Simulation summary

ScTeSe (P-1); r²SCAN; total magnetic moment per atom 0.00 Bohr magnetons per atom
BaSnN2 (R-3m, #166); r2SCAN+rVV10; total magnetic moment per atom 0.00 Bohr magnetons per atom
MgZr3N4 (Pm-3m, #221); r²SCAN; total magnetic moment per atom 0.00 Bohr magnetons per atom
Co3RuGa4 (I4/mmm); PBEsol; total magnetic moment per atom 0.00 Bohr magnetons per atom
NiH2 (Fm-3m); r²SCAN; total magnetic moment per atom 0.00 Bohr magnetons per atom
TiNbRu2 (P4/mmm, #123); r²SCAN; total magnetic moment per atom 0.00 Bohr magnetons per atom
Cs2Sn2O3 (I213, #199); r2SCAN+rVV10; total magnetic moment per atom 0.00 Bohr magnetons per atom
NaCu2 (Fd-3m); r²SCAN; total magnetic moment per atom 0.00 Bohr magnetons per atom